Calculations on CsZnAs (P63/mmc) with PBEsol yield an a of 4.230 angstrom, a unit cell dimension c of 11.57 angstrom, a density of 5.060 g/cm^3, an average distance from each atom to its closest neighbor of 2.890 angstrom and a mean As–neighbor distance (3 nearest neighbors) of 2.442 angstrom.

With r2SCAN, we obtain for hexagonal NbRu3 (P6_3/mmc) an a of 5.551 angstrom, a unit cell dimension c of 4.354 angstrom, a density of 11.32 g/cm^3, an average distance from each atom to its closest neighbor of 2.701 angstrom and a mean Ru–neighbor distance (12 nearest neighbors) of 2.738 angstrom.

With r2SCAN, we obtain for tetragonal TiNb2Cd (P4_2/mmc) an a of 5.221 angstrom, a unit cell dimension c of 5.329 angstrom, a density of 7.913 g/cm^3, an average distance from each atom to its closest neighbor of 2.680 angstrom and a mean Ti–neighbor distance (14 nearest neighbors) of 3.046 angstrom.

Calculations on tetragonal Rb2LaReN4 (I-4) with HSE06 yield an a of 6.279 angstrom, a unit cell dimension c of 8.861 angstrom, a density of 5.248 g/cm^3, an average distance from each atom to its closest neighbor of 2.191 angstrom and a mean Rb–neighbor distance (4 nearest neighbors) of 3.045 angstrom.

With r2SCAN, we obtain for tetragonal Zr2Mn2Co2SnPb (P-4m2) ((1,1) superlattice) (remark: not the ground state) an a of 4.546 angstrom, a unit cell dimension c of 6.529 angstrom and a mean Pb–neighbor distance (8 nearest neighbors) of 2.835 angstrom.

Calculations on PNCl2 (Cmc21) with HSE06+D3 yield an a of 11.68 angstrom, a cell length b of 6.740 angstrom, a unit cell dimension c of 4.918 angstrom, a density of 1.988 g/cm^3, an average distance from each atom to its closest neighbor of 1.778 angstrom and a mean shortest distance from Cl to any other atom of 1.997 angstrom. As measured, PNCl2 (phase not stated) has a density of 1.96 g/cm³ (293 K).

With r2SCAN, we obtain for AgCuCdSnSe4 (I-4) an a of 5.864 angstrom, a unit cell dimension c of 12.21 angstrom, a density of 5.683 g/cm^3, an average distance from each atom to its closest neighbor of 2.505 angstrom and a mean Se–neighbor distance (4 nearest neighbors) of 2.577 angstrom.

Calculations on V2MnAl (P42/mmc) with r2SCAN yield an a of 4.635 angstrom, a unit cell dimension c of 4.705 angstrom, a density of 6.041 g/cm^3, an average distance from each atom to its closest neighbor of 2.394 angstrom and a mean Mn–neighbor distance (14 nearest neighbors) of 2.705 angstrom.